Q: What does DFT-r2SCAN give for interstitial carbon ($\mathrm{C_{i}}$) in 3C-silicon carbide (3C polytype, charge +2, D2d symmetry, atom: the defect's C, with 1 C and 2 Si as neighbours)?
A: The single-atom (Einstein) wavenumber (stiffest axis, with all other atoms held) is 1272 cm-1, the single-atom (Einstein) wavenumber (middle axis, with all other atoms held) is 666 cm-1 and the single-atom (Einstein) wavenumber (softest axis, with all other atoms held) is 421 cm-1.

Q: What does HSE06 on r2SCAN geometries give for an O atom (bonded to 2 In and 1 Ga; 2.83 Å from the defect) at an O vacancy (charge +2; the missing O was bonded to 3 Ga; nearest metals Ga at 1.9 Å, Ga at 2.1 Å, Ga at 2.4 Å, Ga at 3.1 Å and In at 3.3 Å) in amorphous In-Ga oxide (In:Ga = 1:2) (remark: such values missed their lab check; a learned potential made the glass)?
A: The quadrupole coupling C_Q of ¹⁷O is 6.53 MHz.